Computed values

r2SCAN gives an In atom (bonded to 6 O and 1 H; to 6 O without the defect; 1.93 Å from the defect) at interstitial H (charge -1; as H on metal; nearest metals Zn at 1.7 Å, In at 1.9 Å, Zn at 2.4 Å, In at 3.1 Å and Ga at 3.5 Å) in am-InGaZnO<sub>4</sub> (remark: such values missed their lab check, which had only other elements; a learned potential made the glass; usually not the lowest form at this charge) a ¹¹⁵In nuclear quadrupole coupling constant (C_Q) of 158 MHz and a quadrupolar asymmetry of 0.26.
HSE06 on r²SCAN geometries gives an In atom (bonded to 5 O; 3.51 Å from the defect) at an O vacancy holding one H (charge -1; as H on metal; the missing O was bonded to 4 In; nearest metals In at 2.1 Å, In at 2.3 Å, In at 2.3 Å, In at 2.6 Å and Ga at 3.1 Å) in amorphous In-Ga-O with In:Ga = 1:1 (remark: such values missed their lab check, which had only other elements; a learned potential made the glass; it may ionize in a larger cell; metals trap two of the electrons, and in HSE06 such forms are almost never as stable as charge +1) a ¹¹⁵In nuclear quadrupole coupling constant (C_Q) of -199 MHz.
HSE06 on r²SCAN geometries predicts that an In atom (bonded to 6 O at 2.02 to 2.49 Å) in amorphous In-Ga-Zn-O (In:Ga:Zn = 10:1:1) (quenched structure 1, no defects) (remark: such values missed their lab check, which had only other elements; a learned potential made the glass) has a ¹¹⁵In nuclear quadrupole coupling constant (C_Q) of -368 MHz.